Calculated properties

Task: estimate the optB88-vdW//r²SCAN+rVV10 result for the reaction MoOF4 → MoF4* + O* at a full inhibitor layer of butanethiol (bound by BuSH → C4H9S* + ½ H2; 5.9 per nm²), less one molecule per cell, on clean Mo(110) surface (1.54 nm² supercell) (remark: not checked against measurements; the inhibitors move aside, over an unknown barrier).
Answer: reaction energy from the separated reactants to the adsorbed products -3.07 eV

Task: estimate the optB88-vdW//r²SCAN+rVV10 result for the reaction Ru(cymene)(chd) → C16H21Ru* + H* (by C-H scission; Ru(cymene)(chd) = (1,3-cyclohexadiene)(p-cymene)ruthenium) on clean Ru(0001) surface (1.01 nm² supercell) (remark: not checked against measurements).
Answer: reaction energy from the separated reactants to the adsorbed products -2.75 eV

Q: What does ωB97M-V//r²SCAN+rVV10 give for the reaction [C2F3O2]* + Mo(CO)6 → [C2F3O2]Mo(CO)5* + CO at a full inhibitor layer of CF3COOH (bound by CF3COOH + OH* → C2O2F3* + H2O; 3.4 per nm²) on amorphous SiO2 with 4.1 OH per nm² (1.45 nm² cell) (remark: not checked against measurements; one patch of a glass that a learned potential made; the slab has a lower form)?
A: The reaction energy from the separated reactants to the adsorbed products is 0.39 eV and the reaction energy including product desorption, relative to the separated reactants is 0.53 eV.

Task: estimate the rev-vdW-DF2//r²SCAN+rVV10 result for the reaction MoO2Cl* → MoO2* + Cl* (further dissociation; following MoO2Cl2 → MoO2Cl* + Cl*; the grafted Mo is bonded to three Rh of the surface) on Rh(111) clean surface (0.99 nm² surface cell) (remark: not checked against measurements; its electronic state is in doubt; r2SCAN+rVV10's magnetism here may be an artefact).
Answer: E_rxn 0.48 eV and reaction energy for forming the product at the most favorable site found 0.19 eV